Relaxed structures from a DFT study of Mn on In's site at the P core of the 30° Shockley partial in InP (F-43m)

They can include metastable forms and reference structures, such as a clean host or a free molecule. Learned potentials proposed many of the starting structures, and made any amorphous part.

The defect in the dipole's cell (In287MnP288, net moment 4 μB), relaxed in r2SCAN:
576
Lattice="22.3452 -20.4671 0.9988 21.172 20.4671 -0.9253 0 0 16.707" pbc="T T T"
P 13.006 9.787 -0.403
P 27.514 9.778 -0.254
In 15.434 10.628 -0.278
In 29.908 10.649 -0.339
P 15.465 13.195 -0.255
P 17.889 6.369 -0.229
P 25.139 6.372 -0.192
In 20.3 7.214 -0.191
In 27.54 7.224 -0.248
P 20.282 9.775 -0.207
In 22.694 10.623 -0.201
P 22.7 13.182 -0.164
In 17.89 14.04 -0.176
In 25.106 14.034 -0.197
In 25.202 3.817 -0.126
P 17.962 16.601 -0.085
P 25.134 16.59 -0.115
In 20.389 17.469 -0.061
In 22.917 0.409 0.031
Mn 15.88 0.465 0.049
P 13.642 -0.429 0.147
In 20.685 -2.977 0.173
In 27.986 -2.987 0.246
In 13.56 -2.968 0.295
P 30.527 -7.235 0.397
P 32.974 -3.751 0.382
In 11.183 -6.551 0.486
In 32.947 -6.336 0.49
P 11.246 -4.039 0.497
P 8.743 -7.279 0.622
In 6.353 -3.006 0.739
In 35.415 -2.932 0.845
P 6.398 -0.443 0.874
In 4.066 0.467 0.993
P 42.943 -0.437 1.089
In 40.547 0.426 1.15
P 4.411 3.002 1.245
P 35.606 -0.394 1.259
In 6.867 3.828 1.305
P 6.924 6.386 1.422
In 35.923 3.897 1.516
P 9.989 -0.636 1.636
P 35.97 6.443 1.556
In 9.367 7.197 1.617
P 11.899 2.915 1.718
P 33.521 3.125 1.691
In 31.143 7.289 1.707
P 31.132 9.832 1.731
In 11.796 10.664 1.667
In 14.326 3.805 1.801
P 14.243 6.374 1.763
P 28.761 6.387 1.831
In 16.665 7.22 1.844
P 16.652 9.784 1.82
In 26.309 10.626 1.842
P 19.169 2.963 1.944
In 28.815 3.829 1.902
P 21.52 6.369 1.904
In 23.927 7.217 1.897
P 23.902 9.775 1.884
In 19.072 10.628 1.877
P 19.091 13.19 1.915
P 26.307 13.182 1.876
In 21.506 14.043 1.932
P 31.264 -0.457 1.996
P 26.423 2.966 1.963
In 21.573 3.809 1.97
P 21.566 16.602 2.023
In 23.98 17.468 1.998
P 16.888 -0.42 2.108
P 24.169 -0.444 2.115
In 12.284 0.394 2.109
In 19.283 0.403 2.132
In 26.563 0.413 2.086
In 21.936 -16.619 2.245
P 19.524 -17.483 2.29
P 22.005 -14.062 2.333
In 24.423 -13.212 2.34
In 21.99 -6.388 2.341
P 21.922 -3.836 2.264
In 24.331 -2.994 2.275
In 17.101 -2.94 2.307
In 33.504 0.66 2.329
In 17.202 -13.185 2.395
P 24.444 -10.653 2.372
P 17.201 -10.635 2.425
In 19.61 -9.786 2.375
In 26.865 -9.812 2.419
P 26.854 -7.252 2.388
P 19.58 -7.235 2.357
In 14.753 -6.387 2.445
P 14.711 -3.84 2.402
P 29.229 -3.844 2.364
In 31.645 -2.961 2.403
In 29.274 -6.404 2.465
In 9.971 -3.099 2.475
P 31.728 -10.691 2.564
In 12.375 -9.811 2.566
P 12.359 -7.265 2.609
P 34.163 -7.223 2.605
In 7.536 -6.435 2.718
In 36.597 -6.404 2.824
P 7.565 -3.885 2.777
In 7.84 0.426 2.801
P 36.658 -3.841 2.912
In 39.106 -3.01 3.011
P 2.968 -0.438 3.097
P 39.364 -0.459 3.227
In 0.58 0.435 3.151
In 36.978 0.38 3.33
P 8.14 2.927 3.378
P 37.097 2.961 3.563
In 10.605 3.715 3.741
P 10.586 6.304 3.729
In 34.774 7.277 3.662
In 32.376 3.988 3.811
P 32.347 6.514 3.797
In 13.005 7.203 3.83
P 13.006 9.782 3.774
In 29.926 10.657 3.833
P 17.884 6.369 3.947
In 27.552 7.236 3.922
P 27.525 9.791 3.92
In 15.431 10.63 3.899
P 15.456 13.197 3.923
P 15.521 2.959 3.958
P 30.037 2.966 3.972
In 17.943 3.805 4.016
In 25.209 3.818 4.045
P 25.15 6.376 3.982
In 20.3 7.216 3.984
P 20.285 9.777 3.967
In 22.697 10.631 3.974
P 22.715 13.192 4.01
In 17.882 14.037 4.006
In 25.125 14.052 3.977
In 30.119 0.388 4.127
P 22.811 2.967 4.065
P 17.945 16.598 4.105
P 25.192 16.614 4.058
In 20.367 17.462 4.121
P 27.735 -0.455 4.208
P 20.576 -0.436 4.202
In 15.69 0.404 4.197
In 22.967 0.415 4.196
P 23.129 -17.475 4.331
In 25.554 -16.614 4.338
In 18.319 -16.623 4.389
P 25.629 -14.057 4.433
In 20.799 -13.205 4.427
P 23.205 -7.243 4.437
P 18.316 -3.84 4.381
P 25.561 -3.849 4.382
In 20.713 -2.984 4.35
In 27.976 -3 4.425
P 13.232 -0.432 4.362
P 18.39 -14.063 4.469
In 28.057 -13.214 4.501
P 28.091 -10.65 4.519
P 20.812 -10.647 4.461
In 16.003 -9.789 4.524
In 23.227 -9.799 4.457
P 15.975 -7.243 4.516
In 18.378 -6.387 4.45
In 25.624 -6.405 4.465
P 32.988 -3.733 4.548
In 13.484 -2.979 4.468
P 13.603 -10.651 4.621
In 30.52 -9.804 4.632
P 30.532 -7.228 4.571
In 11.117 -6.352 4.67
In 32.95 -6.321 4.662
P 11.063 -3.765 4.689
P 8.736 -7.258 4.797
In 6.439 -2.998 4.905
In 35.455 -2.977 5.012
P 6.739 -0.438 4.994
In 4.295 0.427 5.132
In 33.594 0.652 5.138
P 42.881 -0.444 5.286
In 40.496 0.43 5.359
P 4.447 2.981 5.409
P 35.839 -0.473 5.466
In 6.89 3.812 5.462
P 6.934 6.376 5.585
In 35.956 3.906 5.667
P 35.981 6.45 5.736
In 9.369 7.198 5.786
In 11.796 10.666 5.84
P 11.844 2.884 5.926
P 33.572 3.101 5.866
P 14.23 6.353 5.944
In 31.14 7.296 5.904
P 31.131 9.838 5.915
In 14.282 3.783 6.021
In 28.813 3.832 6.037
P 28.759 6.389 6.006
In 16.656 7.208 6.022
P 16.648 9.774 5.994
In 26.307 10.622 6.016
P 19.185 2.972 6.123
P 26.422 2.968 6.139
In 21.593 3.816 6.143
P 21.523 6.373 6.078
In 23.931 7.219 6.067
P 23.901 9.775 6.058
In 19.069 10.621 6.053
P 19.095 13.183 6.087
P 26.3 13.176 6.057
In 21.51 14.041 6.104
P 31.48 -0.383 6.204
P 21.575 16.601 6.189
In 23.987 17.477 6.155
P 16.966 -0.435 6.283
P 24.161 -0.444 6.311
In 19.359 0.419 6.267
In 26.551 0.414 6.289
In 21.926 -16.613 6.424
P 19.514 -17.479 6.467
P 22.001 -14.056 6.51
In 24.418 -13.199 6.518
P 24.446 -10.642 6.548
P 19.582 -7.234 6.544
In 21.993 -6.39 6.523
P 14.712 -3.853 6.534
P 21.926 -3.837 6.452
P 29.258 -3.82 6.535
In 17.106 -2.983 6.456
In 24.335 -2.995 6.457
In 17.212 -13.18 6.57
P 17.205 -10.63 6.609
In 19.614 -9.786 6.557
In 26.869 -9.8 6.598
P 26.865 -7.239 6.565
In 14.761 -6.403 6.604
In 29.288 -6.386 6.638
In 31.676 -2.914 6.571
In 12.118 0.397 6.553
P 31.729 -10.69 6.738
In 12.376 -9.817 6.701
P 12.362 -7.272 6.698
P 34.161 -7.222 6.779
In 7.529 -6.449 6.905
In 9.933 -3.099 6.917
In 36.596 -6.412 7.012
P 7.531 -3.904 6.997
P 36.651 -3.849 7.115
In 39.092 -2.998 7.2
P 3.006 -0.428 7.188
In 7.687 0.443 7.23
In 0.612 0.436 7.273
P 39.318 -0.444 7.454
In 36.938 0.466 7.567
P 8.094 2.963 7.58
P 9.939 -0.627 7.742
P 37.106 3.015 7.75
In 34.765 7.294 7.833
In 10.57 3.736 7.946
P 10.576 6.318 7.908
P 13.006 9.784 7.948
In 32.366 3.906 7.95
P 32.36 6.456 7.969
In 13.001 7.206 8.01
In 29.907 10.646 8.012
P 15.553 2.973 8.142
P 30.006 3.004 8.145
P 17.892 6.384 8.125
In 27.542 7.223 8.098
P 20.283 9.78 8.145
P 27.513 9.777 8.097
In 15.435 10.622 8.076
P 15.468 13.188 8.1
In 30.201 0.461 8.242
P 22.807 2.966 8.246
In 17.966 3.829 8.197
In 25.207 3.819 8.22
P 25.14 6.374 8.159
In 20.309 7.222 8.161
In 22.696 10.626 8.15
P 22.7 13.184 8.189
In 17.893 14.036 8.178
In 25.106 14.035 8.155
P 25.133 16.591 8.238
P 17.967 16.597 8.27
In 20.393 17.467 8.294
P 20.537 -0.432 8.396
P 27.812 -0.435 8.37
In 15.864 0.439 8.391
In 22.937 0.412 8.381
P 23.14 -17.475 8.496
In 25.566 -16.615 8.497
In 20.7 -2.982 8.527
P 13.524 -0.478 8.495
In 18.342 -16.61 8.574
P 18.397 -14.053 8.649
P 25.633 -14.058 8.599
In 20.806 -13.199 8.608
P 20.82 -10.643 8.64
In 23.234 -9.795 8.637
P 23.216 -7.238 8.615
In 18.365 -6.382 8.63
In 25.634 -6.395 8.641
P 18.295 -3.829 8.564
P 25.579 -3.837 8.559
In 13.556 -3.031 8.648
In 27.996 -2.986 8.594
In 28.064 -13.226 8.669
P 28.092 -10.659 8.693
In 15.988 -9.785 8.702
P 15.956 -7.232 8.7
P 30.528 -7.232 8.748
P 32.969 -3.745 8.728
P 13.576 -10.621 8.799
In 30.519 -9.81 8.807
In 11.18 -6.562 8.838
In 32.947 -6.334 8.839
P 11.23 -4.048 8.85
P 8.739 -7.281 8.974
In 6.351 -3.006 9.092
In 35.413 -2.965 9.19
P 6.397 -0.443 9.227
In 4.065 0.468 9.347
P 42.964 -0.441 9.451
In 40.575 0.428 9.514
P 35.657 -0.417 9.615
P 4.41 3.003 9.598
In 6.867 3.829 9.661
P 6.924 6.387 9.776
In 35.962 3.915 9.86
P 35.975 6.456 9.907
P 9.982 -0.636 9.986
In 9.365 7.197 9.974
In 11.796 10.662 10.018
P 11.896 2.919 10.076
P 33.546 3.157 10.07
P 14.244 6.378 10.117
In 31.14 7.296 10.055
P 31.131 9.838 10.085
In 14.311 3.816 10.208
In 28.805 3.84 10.24
P 28.758 6.395 10.184
In 16.668 7.221 10.207
In 23.929 7.222 10.248
P 16.653 9.783 10.176
P 23.903 9.779 10.236
In 19.073 10.627 10.234
In 26.309 10.628 10.193
P 26.307 13.184 10.229
P 19.179 2.974 10.309
P 26.419 2.97 10.315
In 21.587 3.818 10.325
P 21.521 6.375 10.258
P 19.093 13.188 10.27
In 21.509 14.041 10.288
P 31.306 -0.45 10.408
In 26.567 0.417 10.434
P 21.569 16.601 10.379
In 23.982 17.468 10.353
P 16.944 -0.421 10.546
P 24.174 -0.441 10.471
In 12.257 0.407 10.507
In 19.343 0.422 10.492
In 33.546 0.678 10.504
P 19.536 -17.48 10.644
In 21.946 -16.616 10.599
P 21.928 -3.835 10.621
In 24.338 -2.992 10.629
P 22.009 -14.059 10.687
In 17.211 -13.178 10.747
In 24.427 -13.209 10.694
P 24.447 -10.649 10.727
In 19.614 -9.784 10.73
P 19.583 -7.232 10.716
P 26.858 -7.246 10.742
In 21.994 -6.388 10.695
P 29.238 -3.835 10.718
In 17.106 -2.971 10.661
P 17.204 -10.629 10.779
In 26.869 -9.807 10.773
In 14.755 -6.394 10.803
In 29.28 -6.4 10.817
P 14.711 -3.842 10.765
In 9.97 -3.099 10.835
In 31.663 -2.98 10.77
P 31.728 -10.691 10.917
In 12.376 -9.809 10.919
P 12.358 -7.263 10.964
P 34.163 -7.225 10.954
In 7.535 -6.433 11.071
P 7.563 -3.883 11.13
In 36.6 -6.414 11.177
In 7.833 0.428 11.158
P 36.66 -3.848 11.263
In 39.109 -3.016 11.364
P 2.977 -0.44 11.455
In 0.59 0.436 11.513
P 39.368 -0.462 11.584
In 37.001 0.412 11.674
P 8.143 2.928 11.732
P 37.115 2.979 11.916
In 34.776 7.282 12.015
In 10.61 3.713 12.115
P 10.587 6.302 12.083
P 32.344 6.526 12.149
P 13.006 9.785 12.125
In 32.34 4.007 12.16
In 13.004 7.207 12.189
In 29.924 10.664 12.186
P 15.522 2.963 12.332
P 30.012 2.987 12.327
P 17.885 6.37 12.306
P 25.147 6.38 12.335
In 20.301 7.216 12.343
In 27.546 7.243 12.274
P 20.286 9.778 12.323
P 27.523 9.796 12.273
In 15.431 10.63 12.256
In 22.699 10.63 12.329
P 15.456 13.198 12.28
In 25.127 14.051 12.332
P 22.807 2.97 12.422
In 17.945 3.807 12.388
In 25.203 3.824 12.396
P 22.717 13.191 12.365
In 17.883 14.036 12.36
P 25.195 16.613 12.413
In 22.961 0.418 12.55
In 30.091 0.423 12.49
P 17.946 16.597 12.46
In 20.369 17.461 12.476
P 27.726 -0.455 12.562
P 20.573 -0.435 12.572
In 15.69 0.413 12.636
P 23.133 -17.474 12.687
In 18.343 -16.614 12.744
In 25.557 -16.613 12.694
P 18.312 -3.831 12.747
P 25.563 -3.846 12.738
In 20.711 -2.984 12.703
P 13.234 -0.429 12.729
P 18.393 -14.056 12.824
P 25.63 -14.056 12.788
In 20.804 -13.201 12.781
P 20.814 -10.644 12.816
In 23.229 -9.797 12.812
P 23.207 -7.241 12.792
In 18.376 -6.379 12.808
In 25.626 -6.402 12.82
In 13.485 -2.975 12.839
In 27.98 -3.001 12.781
In 28.058 -13.214 12.856
P 28.09 -10.65 12.873
In 16.003 -9.787 12.879
P 15.974 -7.24 12.876
P 30.529 -7.23 12.926
P 32.984 -3.753 12.912
P 13.602 -10.647 12.975
In 30.519 -9.807 12.986
In 11.117 -6.348 13.027
In 32.951 -6.343 13.019
P 11.063 -3.761 13.046
P 8.735 -7.253 13.151
In 6.441 -2.998 13.262
In 35.443 -2.999 13.355
P 6.743 -0.439 13.353
In 4.3 0.426 13.49
P 42.879 -0.445 13.64
In 40.495 0.433 13.717
In 33.544 0.671 13.667
P 35.786 -0.464 13.762
P 4.449 2.981 13.764
In 6.892 3.811 13.818
P 6.936 6.375 13.939
In 35.968 3.913 14.02
P 35.976 6.453 14.091
In 9.371 7.197 14.142
P 33.56 3.135 14.206
In 11.797 10.663 14.196
P 11.857 2.878 14.284
P 14.229 6.361 14.295
In 31.132 7.308 14.258
P 16.649 9.776 14.35
P 31.128 9.846 14.266
In 14.297 3.792 14.419
In 28.789 3.847 14.401
P 21.523 6.371 14.434
P 28.751 6.401 14.359
In 16.655 7.21 14.384
In 23.929 7.218 14.424
P 23.902 9.775 14.414
In 19.07 10.621 14.409
In 26.307 10.623 14.372
P 19.096 13.183 14.442
P 26.301 13.176 14.412
P 19.18 2.967 14.486
P 26.406 2.97 14.49
In 21.581 3.812 14.503
In 21.511 14.041 14.459
P 21.576 16.601 14.544
In 23.988 17.476 14.51
P 31.424 -0.408 14.553
In 19.305 0.406 14.627
In 26.523 0.417 14.637
P 16.913 -0.396 14.727
P 24.14 -0.446 14.663
P 19.517 -17.478 14.826
In 21.931 -16.613 14.781
P 21.919 -3.837 14.807
In 24.328 -2.996 14.811
In 17.094 -2.928 14.815
P 22.002 -14.056 14.865
In 17.211 -13.179 14.926
In 24.418 -13.199 14.873
P 24.446 -10.642 14.903
In 19.612 -9.784 14.911
P 19.578 -7.233 14.899
P 26.863 -7.239 14.919
In 21.989 -6.389 14.877
P 14.713 -3.844 14.898
P 29.253 -3.822 14.894
In 31.677 -2.947 14.943
P 17.203 -10.63 14.964
In 26.869 -9.801 14.953
In 14.759 -6.39 14.962
In 29.287 -6.39 14.996
In 12.164 0.395 14.957
P 31.73 -10.691 15.091
In 12.375 -9.812 15.056
P 12.363 -7.269 15.053
P 34.162 -7.226 15.136
In 7.53 -6.447 15.261
In 9.937 -3.091 15.279
In 36.594 -6.404 15.364
P 7.535 -3.901 15.353
P 36.641 -3.837 15.468
P 3.005 -0.428 15.542
In 39.086 -2.998 15.55
In 0.61 0.435 15.628
In 7.698 0.442 15.588
P 39.275 -0.438 15.788
In 36.886 0.466 15.928
P 8.098 2.964 15.934
P 9.949 -0.621 16.103
P 37.091 3.014 16.106
In 34.761 7.292 16.195
In 10.579 3.731 16.298
In 32.344 3.912 16.325
P 10.579 6.316 16.261
P 32.352 6.46 16.313
In 13.003 7.209 16.365
P 15.534 2.883 16.481
P 29.987 3.003 16.489
In 17.907 3.801 16.547
In 30.151 0.46 16.603
P 22.803 2.964 16.602
P 27.771 -0.441 16.707
P 20.519 -0.429 16.75
P 23.14 -17.476 16.853
In 18.331 -16.613 16.929
In 25.566 -16.616 16.852
P 18.282 -3.823 16.915
P 25.57 -3.841 16.911
P 18.391 -14.056 17.003
P 25.633 -14.059 16.953
In 20.802 -13.202 16.961
In 28.065 -13.228 17.022
P 28.092 -10.661 17.047
P 20.817 -10.646 16.993
In 23.231 -9.797 16.99
P 23.212 -7.241 16.968
In 18.359 -6.37 16.982
In 25.628 -6.398 16.996
In 15.986 -9.783 17.057
P 15.955 -7.233 17.054
P 13.575 -10.624 17.152
In 30.519 -9.812 17.161
